We ran PBE on hexagonal diamond silicon (P6₃/mmc, hexagonal) (-1% biaxial strain in the (10-10) plane) and found that its calculated smallest direct gap is 0.886 eV. In the lab, unstrained Si (Fd-3m) shows a smallest direct gap of 3.37 eV (0 K, at Gamma point).
When LiInBr4 (Cmmm) is calculated with LDA (VWN), the calculated smallest direct gap is 1.266 eV.
We ran LDA on MoSSe (P-6m2) (+0.5% uniaxial strain along [0001]) and found that its calculated smallest direct gap is 0.974 eV.
We ran HSE06@PBE on Na₂Li₂OSe (R3m, rhombohedral) and found that its calculated smallest direct gap is 2.588 eV.